Computed values

HSE06@PBE predicts that orthorhombic dicalcium silicide (-2% axial strain in the [010] direction) has a calculated min. direct gap of 0.825 eV. In experiments on unstrained Ca2Si (Pnma), the band gap is 0.9 eV (298 K).
WC gives a freestanding sheet of nickel monoxide (cell parameters taken from SnO) (remark: doubtful: the cell isn't fully relaxed) a WF of 5.20 eV.
HSE06 hybrid DFT gives InAlAsP [Pmm2] (cell parameters taken from InGaAsP) a calculated E_gap of 1.80 eV.
DFT (PBEsol) gives TiNbRh4 [F-43m] an average volume per atom of 15.1 Å3/atom.
r2SCAN meta-GGA gives KYS2 [R-3m] (+1.5% axial strain in the [11-20] direction) a directionally averaged hole effective mass (harmonic mean) of 0.623 mₑ, an E_strained − E_unstrained of 1.424 meV atom⁻¹ and an applied uniaxial stress (σ > 0 for tension) of 1.213 GPa.
PET-MAD-S 1.6 (machine-learned potential) predicts that Cs2Pb2Cl3Br3 [P-4m2] (at 2 GPa) has an average volume per atom of 36.4 Å3/atom.
DFT (PBEsol) gives Ce3ZrO8 [C2/m] (+0.75% equibiaxial strain in (100)) (remark: doubtful) an electron effective mass of 7.40 mₑ.
PET-OMAD-S (machine-learned potential) predicts that Zr4CN3 [Cmmm] has an average volume per atom of 12.0 Å3/atom.